We ran vdW-DF-C09 on a neutral Sc antisite on the Sn site in Sc3SnCN (P-3m1, #164) (periodic cell with 36 atoms) (remark: doubtful: the average over energy may be far from the value at the Fermi level itself, and can even change the other way) and found that its average DOS within approximately ±0.4 eV of the Fermi level is 0.425 states/eV per atom. We ran DFT-PBEsol on ordered LaZn2Sn0.5Ge1.5 (C222, #21) and found that its average DOS within approximately ±0.4 eV of the Fermi level is 0.414 states/eV per atom. When Pt9CuSn2 (P4/mmm, #123) is calculated with DFT (r2SCAN), the average DOS within approximately ±0.4 eV of the Fermi level is 0.720 states/eV per atom. When a Ta dopant on a Zr site (8-fold site) in Zr4MnRh3 (P4/mmm, #123) (substituted fraction x = 1/16) is calculated with DFT-PBEsol, the average DOS within approximately ±0.4 eV of the Fermi level is 0.815 states/eV per atom. When Fe substituting for Mn in Mn4Ir7Ge6 (Im-3m) (1 in 8) is calculated with hybrid DFT (HSE06) (remark: not the ground state), the average DOS within approximately ±0.4 eV of the Fermi level is 0.252 states/eV per atom, the spin polarisation near the Fermi level is 35.86 %, the total magnetization of the cell is 38.9 μB and the maximum spin magnetic moment on a single atom is 4.470 μB. When a Li dopant on an Ag site in AgGa2Se4 (P-42m, #111) (substituted fraction x = 1/4) is calculated with hybrid DFT (HSE06), the average DOS within approximately ±0.4 eV of the Fermi level is 0.370 states/eV per atom. We ran hybrid DFT (HSE06) on an Y dopant on a La site (next to 2 Si and 4 Te) in La5SiTe4 (I4/m, #87) (substituted fraction x = 1/20) and found that its average DOS within approximately ±0.4 eV of the Fermi level is 0.441 states/eV per atom. When a neutral Pd antisite on the Ag site in PtPdAgB (R3m, #160) (periodic cell with 28 atoms) is calculated with DFT-PBEsol, the average DOS within approximately ±0.4 eV of the Fermi level is 0.289 states/eV per atom. We ran DFT (r2SCAN) on a Ge dopant on a Ga site (6-fold site) in Ni6Ga8Al (R-3, #148) (substituted fraction x = 1/16) and found that its average DOS within approximately ±0.4 eV of the Fermi level is 0.262 states/eV per atom. We ran DFT-PBEsol on a Sc dopant on a Ni site in CsCl-type NiAl (substituted fraction x = 1/16) and found that its average DOS within approximately ±0.4 eV of the Fermi level is 0.503 states/eV per atom. We ran DFT (LDA) on Zr2NiGeSi (C2/m, #12) and found that its average DOS within approximately ±0.4 eV of the Fermi level is 0.554 states/eV per atom. We ran DFT-PBEsol on a neutral As antisite on the S site (site 1 of 2) in La4GeAsS2 (P2/m, #10) (periodic cell with 32 atoms) and found that its average DOS within approximately ±0.4 eV of the Fermi level is 0.307 states/eV per atom.